DFT results

| crystal | symmetry | system | theory | remark | result |
|---|---|---|---|---|---|
| InO8P2Y | I-4m2, #119 | - | r2SCAN | without LO-TO splitting | highest Γ-point phonon frequency 1075 cm⁻¹ |
| LiCa3SbO6 | R-3c | electrons | HSE06 with spin–orbit coupling | - | Seebeck coefficient (1e+18 cm⁻³ doping, 600 K) -477 μV/K; Seebeck coefficient (1e+19 cm⁻³ doping, 600 K) -282 μV/K; Seebeck coefficient (1e+20 cm⁻³ doping, 600 K) -112 μV/K |
| Gd2O11Ti4 | C2/c, #15 | T/K = 300 | r2SCAN | - | 50% thermal conductivity accumulation frequency at 100 nm grain size 62 cm⁻¹; 90% thermal conductivity accumulation frequency at 100 nm grain size 281 cm⁻¹ |
| Cu2HgSnTe2Se2 | C2 | electrons | HSE06 with spin–orbit coupling | - | Seebeck coefficient (1e+18 cm⁻³ doping, 600 K) -240 μV/K; Seebeck coefficient (1e+19 cm⁻³ doping, 600 K) -160 μV/K; Seebeck coefficient (1e+20 cm⁻³ doping, 600 K) -90 μV/K |
| trilithium tantalate | P2/c, #13 | - | r2SCAN | - | r.m.s. amplitude of vibration of oxygen parallel to the a axis at 298 K 0.078 Å; rms displacement of O along the b axis at 298 K 0.080 Å; rms thermal displacement of O atoms parallel to c at 298 K 0.077 Å |
| matlockite-type neodymium oxide chloride | - | T/K = 300 | r2SCAN | - | phonon thermal conductivity (κph) 5.9 W m⁻¹ K⁻¹; lattice thermal conductivity κl in the absence of isotopic disorder 6.0 W m⁻¹ K⁻¹; κL at 100 nm grain size 4.6 W m⁻¹ K⁻¹; lattice thermal diffusivity 3.0 mm²/s; CV/V 1.95 MJ/(m³ K); Cv-weighted anharmonic phonon linewidth as % of frequency 2.0 |
| CaGe2O7Zr | C2, #5 | - | r2SCAN | - | elastic constant C44 22.0 GPa; elastic constant C55 75.3 GPa; elastic constant C66 50.5 GPa; elastic constant C15 -8.0 GPa; elastic constant C25 37.5 GPa; elastic constant C35 22.0 GPa |
| Sb2Se2S | R-3m | - | r2SCAN with spin–orbit coupling | The undoped crystal's own electrons and holes change the coefficient by 10 μV/K or more up to 10¹⁸ per cm³ at 300 K, up to 10¹⁹ at 600 K and up to 10¹⁹ at 900 K, and the second set's often at heavier doping and lower temperature too. Those values hang on the gap, and on giving electrons and holes the same relaxation time. r2SCAN usually makes a gap too narrow. HSE06 gives these bands a gap of 0.18 eV | intrinsic carrier concentration at 300 K 3.4e+17 cm⁻³; intrinsic carrier concentration at 600 K 2.5e+18 cm⁻³; intrinsic carrier concentration at 900 K 9.4e+18 cm⁻³ |